Calculated properties

rVV10 gives the (10-10) facet of Al2C [P6_3/mmc, No. 194] (d_slab = 13.5 Å) (remark: doubtful) an electron work function of 3.5 eV.
BLYP predicts that the (001) facet of Al2AuCu3 [I4_1/amd, No. 141] (d_slab = 11.5 Å) has an electron work function of 3.9 eV.
HSE06 hybrid DFT predicts that the (100) facet of BaGePRh2 [I4mm, No. 107] (d_slab = 4.0 Å) has an electron work function of 4.1 eV.
r2SCAN meta-GGA gives the (11-20) facet of AlB2-type B2U (d_slab = 10.7 Å) an electron work function of 3.6 eV. In the lab, B2U (P6/mmm) shows a work function of 3.3 eV (extrapolated to 0 K from linear high-temperature dependence).